| Compound | System | Functional | Remark | Initial-state ΔBE(O 1s) vs. defect-free crystal (single atom at r = 1.9 Å from defect center) [eV] | Initial-state ΔBE(O 1s) vs. defect-free crystal (single atom at r = 2.0 Å from defect center) [eV] | Initial-state ΔBE(O 1s) vs. defect-free crystal (single atom at r = 2.1 Å from defect center) [eV] | Initial-state ΔBE(O 1s) vs. defect-free crystal (single atom at r = 2.2 Å from defect center) [eV] | Initial-state ΔBE(O 1s) vs. defect-free crystal (single atom at r = 2.3 Å from defect center) [eV] | Initial-state ΔBE(O 1s) vs. defect-free crystal (single atom at r = 2.5 Å from defect center) [eV] |
|---|---|---|---|---|---|---|---|---|---|
| baddeleyite-type hafnium oxide | V_Hf–Liᵢ pair, defect charge of -1 | r2SCAN meta-GGA | such values missed their lab check | -0.85 | -0.84 | 1.49 | -0.67 | 1.93 | -0.55 |